Simulation summary

Compound; Space group; Method; Position of the strongest Raman peak [cm^-1]
ε-NiIn; P6/mmm; DFT-r2SCAN; 144